Calculated properties

| formula | space group | system | method | remark | result |
|---|---|---|---|---|---|
| ScHf3Zr2 | P-62m | - | r²SCAN-L | - | density of states within about 0.2 eV of the Fermi level 0.689 states/eV per atom |
| Cr3N | P6_322 | - | DFT-LDA | - | density of states within about 0.2 eV of the Fermi level 0.939 states/eV per atom |
| TiSnS3Se | Pm | at 4 GPa | DFT-LDA | - | density of states within about 0.2 eV of the Fermi level 0.269 states/eV per atom |
| kotulskite (palladium monotelluride) | P6_3/mmc | - | sX-LDA | - | density of states within about 0.2 eV of the Fermi level 0.411 states/eV per atom; mean Fermi velocity 7.107 10⁵ m/s |
| RuNiP | P-62m | - | AM05 | - | density of states within about 0.2 eV of the Fermi level 0.752 states/eV per atom |
| Ti2CuPd5 | I4/mmm | - | GGA-PBEsol | doubtful: two programs disagree under PBEsol | density of states within about 0.2 eV of the Fermi level 1.081 states/eV per atom |
| TaSiGe | P3212 | - | HSE06 hybrid DFT | - | density of states within about 0.2 eV of the Fermi level 0.284 states/eV per atom |
| IrPdNi2Ge2 | P4mm | - | r2SCAN meta-GGA | - | density of states within about 0.2 eV of the Fermi level 0.403 states/eV per atom; Drude plasma energy (mean over directions) 3.560 eV; Drude plasma energy (in the basal plane) 3.727 eV; Drude plasma energy (along c) 3.202 eV; resistivity times mean free path, ρλ (mean over directions) 17.08 10⁻¹⁶ Ω m²; resistivity times mean free path, ρλ (in the basal plane) 16.02 10⁻¹⁶ Ω m² |